First-principles data

compound	symmetry	functional	magnetic moment per atom [μB/atom]
tetragonal Ir2Mo4Ba3P6	#139	PBE	0.00
ScFe4Al8	I4/mmm	r2SCAN	0.51
RePd	P-6m2	r²SCAN+rVV10	0.00
orthorhombic Cs3H2F4I	#38	r²SCAN+rVV10	0.00
rhombohedral LiSbTeO6	#146	r²SCAN+rVV10	0.00
HfZrGe2	Pmn21	r2SCAN	0.00
Ir6BeSn5B	P-6	r2SCAN	0.00
orthorhombic IrTi	#63	PBE	0.00
tetragonal ordered Cu3Ga0.5Al0.5	#123	r2SCAN	0.00
tetragonal Al12Ni	#139	r2SCAN	0.00
triclinic Cs3SbTe4	#1	r²SCAN+rVV10	0.00
hexagonal TaAu3Sr2O6	#182	r2SCAN	0.00